interstitial O at the asymmetric 35.4° grain boundary (1 -4 1)/(-11 -4 5) (Σ27) in bcc W (site ranked 2 of 88 from the most stable by a learned potential, 0.78 solute atoms per nm²) was studied in r2SCAN (remark: the solute changed the boundary's structure), where its shortest O-W distance equals 2.02 Å, its Bader charge of the O solute equals -1.30 e and its Voronoi volume of the O solute equals 12.6 Å³.